We ran r2SCAN-D4//ωB97X-D3(BJ) on the homogeneous gas-phase protolytic reaction between ZrCl4 and CH3CH2OH producing Zr(CH3CH2O)Cl3 and HCl (remark: the same calculation in ωB97M-V missed its lab check on transition metals' reaction enthalpies) and found that its H(products) − H(reactants) at 298 K is -7.6 kJ/mol.
We ran PBEsol on rescaled r2SCAN geometries on a free-standing (10-10) slab, 0.78 nm thick, of tantalum disilicide (space group P6222) (11 atomic layers, both faces Si-terminated and cut 0.66 Å above the next Si layer, 300 K, current along [1-210]) (remark: not checked against measurements) and found that its ballistic-limit G/W (chemical potential shift Δμ = -0.2 eV) is 4.35 G₀/nm, its ballistic-limit G/W (chemical potential shift Δμ = -0.1 eV) is 2.69 G₀/nm, its ballistic-limit G/W (chemical potential shift Δμ = +0.1 eV) is 2.87 G₀/nm and its ballistic-limit G/W (chemical potential shift Δμ = +0.2 eV) is 2.30 G₀/nm.
When Ru diffusion along the coincidence interface of Cu(111) with Ti(0001) (matched at 4:3 surface cells, rotated by 30°, Ti strained by -0.6% and -0.6%) is calculated with PBEsol (remark: the same calculation in r2SCAN missed its lab check; an idealized interface; metastable, as the host can rebuild around the defect; the defect probably lies lower away from the interface), the energy change on segregation from the lowest-energy site in bulk Cu (negative if energetically favourable) is -1.12 eV.
When a single Cu adatom on Al(111) with 0.25 ML Sn substituted into the top layer is calculated with transition-state theory on r2SCAN+rVV10 (remark: not checked against measurements; the adatom is metastable, as it's lower once it enters or rearranges the surface; the added element's arrangement is assumed; the prefactor is assumed, and may be tenfold off), the rate per path of the adatom exchange mechanism with a surface-layer atom at 25 °C is 770000 s⁻¹, the rate per path of the adatom exchange mechanism with a surface-layer atom at 100 °C is 1.7e+07 s⁻¹, the rate per path of the adatom exchange mechanism with a surface-layer atom at 250 °C is 5.8e+08 s⁻¹ and the rate per path of the adatom exchange mechanism with a surface-layer atom at 400 °C is 4.1e+09 s⁻¹.
We ran r2SCAN+rVV10 on a Ta atom (bonded to 5 O, and to O of the surface) of intact adsorbed Ta(OMe)5 on α-cristobalite SiO2(101) surface with 4.9 single silanol groups per nm² (coverage 0.61 per nm²) and found that its length of the shortest tantalum–oxygen bond is 1.88 Å, its largest bonded Ta–O distance is 1.97 Å, its Ta–O bond length to the surface is 2.34 Å and its height above the topmost non-hydrogen atom of the adsorbate-free surface is 2.2 Å.
When the recoil ejection of H from the surface of Si(100)-(2×1):H surface (initially one H per dimer atom) with HF added at a coverage of 2.5 nm⁻² (kick along the outward normal to the H atom, which has 1 H-Si bond to the surface and lies 0.31 Å below the highest atom, 1.18 nm² cell at 0 K, one trajectory after a recoil of 3.707 eV) is calculated with r2SCAN molecular dynamics, the maximum restoring force on the H atom is 2.97 eV/Å, the hydrogen height increase Δh at peak force is 0.53 Å, the angle between the flight direction and the surface normal as the H comes clear is 25 °, the in-plane E_k of the H recoil as it escapes the surface is 0.04 eV, the kinetic energy of the substrate when H clears the surface is 0.03 eV and the maximum substrate atom displacement at the moment of H escape is 0.07 Å.
We ran HSE06 (partly with r2SCAN force constants) + T-matrix and Boltzmann transport on P_i in α-aluminum oxide (charge -1, no free-carrier scattering, 1e20 defects/cm³) (remark: the same calculation in r2SCAN missed its lab check on dopants that give free carriers; the defect's scattering is probably a little low) and found that its mean defect scattering rate of 2 THz phonons is 4.8 ns⁻¹, its mean defect scattering rate of 3 THz phonons is 40 ns⁻¹, its mean defect scattering rate of 4 THz phonons is 400 ns⁻¹, its mean defect scattering rate of 6 THz phonons is 290 ns⁻¹, its mean defect scattering rate of 8 THz phonons is 250 ns⁻¹ and its mean defect scattering rate of 12 THz phonons is 270 ns⁻¹.
When Al on La's site next to interstitial O in hexagonal La2O3 (space group P-3m1) (charge +1, spin 1/2, about C1 symmetry, nucleus: Al with 4 O at 1.80 to 1.84 Å, part of the defect, 2.33 Å from the atom with the most spin) is calculated with PBEsol on HSE06 geometries, the ²⁷Al quadrupolar coupling constant is 8.14 MHz and the net spin within the atom's Voronoi cell is -0.004 electrons.